DFT results

WC gives W4MoC5 in P-6m2 a density of states within about 0.4 eV of the Fermi level of 0.182 states/eV per atom.
DFT (PBEsol) gives Cu3In in C2/m, #12 a density of states within about 0.4 eV of the Fermi level of 0.283 states/eV per atom.
MS0 gives PbNbO3 in Pm-3m, #221 a density of states within about 0.4 eV of the Fermi level of 0.365 states/eV per atom.
HSE06 hybrid DFT gives the V_Pt^{0} defect (5-fold site) in Ca2Pt3PdSi4 in C222, #21 (30-atom cell) a density of states within about 0.4 eV of the Fermi level of 0.346 states/eV per atom.
DFT-LDA predicts that the Cd_Fe defect in Fe3Ge in Pm-3m, #221 (1 in 24) has a density of states within about 0.4 eV of the Fermi level of 1.058 states/eV per atom, a spin polarisation near the Fermi level of -56.00 %, a net spin moment of the cell of 45.72 μB and a largest spin moment on one atom of 2.083 μB.
DFT (PBEsol) predicts that As substituting for Bi (site 1 of 2) in Ba2Bi2O7 in Imma (1 in 8) (remark: doubtful: the average over energy may be far from the value at the Fermi level itself, and can even change the other way) has a density of states within about 0.4 eV of the Fermi level of 0.161 states/eV per atom.
OFR2 gives the Hg_Al defect (site 1 of 2) in Nb12MoAl3 in Pmmm, #47 (1 in 6) a density of states within about 0.4 eV of the Fermi level of 0.980 states/eV per atom.
r2SCAN+D3(BJ) gives the Si_Al defect (6-fold site) in Y3Pd2Al7 in R-3m, #166 (14.3% Si) (remark: doubtful: the average over energy may be far from the value at the Fermi level itself, and can even change the other way) a density of states within about 0.4 eV of the Fermi level of 0.400 states/eV per atom.
HISS gives the Zn_Pt defect in Pt2CuAl in P4/mmm, #123 (1 in 16) a density of states within about 0.4 eV of the Fermi level of 0.161 states/eV per atom.
rev-vdW-DF2 gives Zr3TiSb2As2 in P3m1, #156 a density of states within about 0.4 eV of the Fermi level of 0.397 states/eV per atom.
DFT (PBEsol) predicts that YZnGa5 in P4/mmm, #123 has a density of states within about 0.4 eV of the Fermi level of 0.344 states/eV per atom.
AM05 predicts that the Zr_Nb defect in NbCo5 in F-43m, #216 (1 in 4) has a density of states within about 0.4 eV of the Fermi level of 1.441 states/eV per atom, a spin polarisation near the Fermi level of -63.63 %, a net spin moment of the cell of 24.33 μB and a largest spin moment on one atom of 1.609 μB.
v2-sregTM predicts that delta′-Ti2N in I41/amd, #141 has a density of states within about 0.4 eV of the Fermi level of 0.474 states/eV per atom.
HSE06 hybrid DFT predicts that Ni substituting for Pt in RuPt in P4/nmm (1 in 16) has a density of states within about 0.4 eV of the Fermi level of 0.658 states/eV per atom.
AM05 predicts that TaSi2 in P3112, #151 has a density of states within about 0.4 eV of the Fermi level of 0.303 states/eV per atom.
DFT (PBEsol) gives K replacing Rb in Laves phase Bi2Rb (25% K substitution) (remark: doubtful: the k-mesh, or the interpolation on it, may be too coarse) a density of states within about 0.4 eV of the Fermi level of 0.543 states/eV per atom.